First-principles data

With r2SCAN-D4//ωB97X-D3(BJ), we obtain for the gas-phase dissociative ionization e⁻ + Sn(CH2SiMe3)Cl3 → SnCl3⁺ + CH2SiMe3 + 2 e⁻ (remark: not checked against measurements) a 0 K thermochemical threshold energy of 11.48 eV.